[r²SCAN+rVV10] perovskite-phase BaTiO3 with Ca occupying 6 of the Ba sites and Zr occupying 6 of the Ti sites in 8 formula units, single SQS, unstressed, space group Cc (No. 9) (remark: not checked against measurements): average distance from Ba to its bonded neighbors = 2.816 Å, shortest Ba–X bond (X = any bonded atom) = 2.585 Å, effective coordination number (ECoN) of Ba = 9.8, maximum atomic displacement of Ba relative to its ideal position = 0.07 Å, average distance from Ca to its bonded neighbors = 2.467 Å, shortest Ca–X bond (X = any bonded atom) = 2.288 Å